Ga₂Ni₃Zn [P3̄m1]
functional: DFT (LDA)
heat of formation: -0.42 eV atom⁻¹

MgY3O [Pmmm]
functional: SevenNet-l3i5 (machine-learned potential)
heat of formation: -1.19 eV atom⁻¹

ordered SnS₀.₂₅Te₀.₇₅ [C2/m]
functional: MACE-MPA-0 (machine-learned potential)
heat of formation: -0.32 eV atom⁻¹

MnCo2InGa2 [I4/mmm]
functional: DFT-r2SCAN
remark: doubtful
heat of formation: -0.05 eV atom⁻¹

Ag₃Cu₂ [C2/m]
functional: SOGGA
heat of formation: 0.10 eV atom⁻¹

Cu₃PY [P4mm]
functional: DFT-PBEsol
heat of formation: -0.55 eV atom⁻¹

ZnCdHgO3 [P1]
functional: DFT-r2SCAN
heat of formation: -1.00 eV atom⁻¹

CGe₇ [Cm]
functional: DFT-HSE06
heat of formation: 0.36 eV atom⁻¹

Ge2Te3Se [Cm]
functional: r2SCAN+D3(BJ)
heat of formation: -0.05 eV atom⁻¹

AlNi₂Zr [P6₃/mmc]
functional: DFT-r2SCAN
heat of formation: -0.64 eV atom⁻¹

BaInPdZn₂ [I4mm]
functional: DFT-PBEsol
heat of formation: -0.36 eV atom⁻¹

GeLaNO₂ [Imma]
functional: optB88-vdW
remark: doubtful: it includes the strain energy of another functional's geometry
heat of formation: -2.04 eV atom⁻¹

CaCrOTe [Pmn2₁]
functional: DFT-HSE06
remark: doubtful
heat of formation: -1.60 eV atom⁻¹

Cr₂PSiY [I4mm]
functional: MACE-MPA-0 (machine-learned potential)
remark: not the ground state
heat of formation: -0.63 eV atom⁻¹

CGeSi₅Sn [Pmm2]
functional: rev-vdW-DF2
heat of formation: 0.29 eV atom⁻¹

AgCa₂Rh₂ [Immm]
functional: DFT-r2SCAN
heat of formation: -0.32 eV atom⁻¹

FNa₂O₂Rh [P3̄m1]
functional: r2SCAN+D3(BJ)
heat of formation: -1.92 eV atom⁻¹

B2 AlPd [Pm3̄m]
functional: MS2
heat of formation: -0.91 eV atom⁻¹
measured: AlPd (phase not stated): formation enthalpy -39 kcal/mol (298 K)

Sc2CuAl [P4/mmm]
functional: vdW-DF2
heat of formation: -0.41 eV atom⁻¹

CaO₃Pd [P6₃mc]
functional: DFT-PBEsol
heat of formation: -1.43 eV atom⁻¹

Cu₃SbSe₄ [P4̄3m]
functional: DFT (LDA)
heat of formation: -0.15 eV atom⁻¹
measured: Cu3SbSe4 (I-42m): formation enthalpy -178.6 kJ/mol, or -0.2314 eV/atom (298 K, EMF)

BiCaLi [I4/mmm]
functional: OFR2
heat of formation: -0.74 eV atom⁻¹

AlCo₂Ge [P4/mmm]
functional: GAM
heat of formation: -0.44 eV atom⁻¹

Cu5AuIn2 [I4/mmm]
functional: WC
remark: doubtful: it includes the strain energy of another functional's geometry
heat of formation: 0.03 eV atom⁻¹